DFT results

## In₄SnGeSe₈ (R3m, No. 160)
HSE06 results
theoretical fundamental gap including spin–orbit effects: 0.00 eV

## potassium plutonium chloride KPu₄Cl₁₂ (Im-3, No. 204)
r2SCAN+rVV10 results
theoretical fundamental gap including spin–orbit effects: 0.00 eV

## Sc3IrZn8 (R3m)
r²SCAN results
theoretical fundamental gap including spin–orbit effects: 0.00 eV

## Pd2AuTe3 (P-3m1)
HSE06 results
theoretical fundamental gap including spin–orbit effects: 0.00 eV

## Hf2Ni3CuAl2 (P3m1)
r²SCAN results
theoretical fundamental gap including spin–orbit effects: 0.00 eV

## niobium nickel telluride NbNiTe₅ (Cmcm, No. 63)
HSE06 results
theoretical fundamental gap including spin–orbit effects: 0.00 eV

## Mg₆In₅Sn intermetallic (Immm, No. 71)
r²SCAN results
theoretical fundamental gap including spin–orbit effects: 0.00 eV

## lanthanum iridium gallium nitride LaIrGaN (P4/nmm, No. 129)
r²SCAN results
theoretical fundamental gap including spin–orbit effects: 0.00 eV